The (110) surface of BaAu2Al3 (space group C2/m) (4.2 Å film) was studied in GGA-PBEsol, where its E_vac − E_F equals 2.7 eV.
Y2Pt2In3 (space group C2/m) was studied in PET-OMAD-S (machine-learned potential), where its lowest zone-center optical phonon frequency (negative if imaginary) equals 76.26 cm⁻¹.